Computed values

Formula  Space group  Case  Theory  Remark  Result  experiment
CoNi4Si10  R-3m  -  GFN1-xTB (tight binding)  -  volume 14.6 A^3/atom  -
KSbSTe  Pmm2  -  rVV10  doubtful  DOS within ~0.4 eV of EF 0.370 states/eV per atom  -
carbon  -  two-dimensional crystal, biaxially strained in plane by +4.8%  GGA-PBEsol  -  calculated bandgap 0.00 eV  -
tetragonal YCu4Al8  I4/mmm  under uniaxial strain of +3% in the [110] direction, other dimensions fixed  GGA-PBE  -  average nearest-neighbor distance ⟨dNN⟩ 2.660 Å; distance from aluminum to the closest atom in its first coordination shell 2.589 Å; distance from Al to its farthest first-shell neighbor 3.219 Å  -
orthorhombic ordered NiGe0.5Si0.5  Pmc21  -  r²SCAN  -  volume 12.6 A^3/atom  -
TaCoNiSi2  I-4m2  -  r²SCAN  -  DOS within ~0.2 eV of EF 0.585 states/eV per atom  -
ScBi2FeO6  R3  -1% biaxial strain in the (0001) plane  PET-OMat-S (machine-learned potential)  -  strain-induced change in total energy 2.300 meV per atom; average in-plane stress (σxx + σyy)/2 (tensile > 0) -2.805 GPa  -
trigonal In5GaP6  P3m1  -1.5% uniaxial deformation along [0001]  HSE06@PBE  -  calculated bandgap 1.14 eV  -
monoclinic Mg3HgZn2O6  Cm  -  MACE-MPA-0 (machine-learned potential)  -  arithmetic mean of the Voigt and Reuss shear moduli 33.39 GPa; VRH Young's modulus 90.55 GPa; Hill-averaged Poisson ratio 0.356; aggregate compressional wave velocity VP 5.320 km/s; transverse wave speed cT in a polycrystalline solid 2.516 km/s; Debye temperature from elastic wave velocities 357.3 K  -
trigonal Ti2VS2Se4  P3m1  -  PBE+D3(BJ)  -  magnetic moment per atom 0.11 Bohr magnetons per atom  -
rock-salt cesium chloride  Fm-3m  -0.5% uniaxial deformation along [111]  HSE06@PBE  -  calculated lowest direct bandgap 6.352 eV  unstrained CsCl (Pm-3m): band gap = 8.3 eV
Al2PAs  R3m  at 1 GPa  PET-OMat-S (machine-learned potential)  -  volume 21.9 A^3/atom  -
orthorhombic V3Fe3C4  Amm2  -  GGA-PBE  -  maximum local spin moment 1.350 μ_B  -
Cr2Ru3Si  P63/mmc  -  GGA-PBE  -  volume 14.0 A^3/atom  -
Ba3Zr2SnO9  P-3m1  -  SevenNet-l3i5 (machine-learned potential)  -  bulk elastic modulus 148 GPa  -
SnGeS4  P-3m1  +3.38% shear strain between [11-20] and [0001]  mBJ  -  directional harmonic mean hole mass ⟨1/mh*⟩⁻¹ 1.039 mₑ  -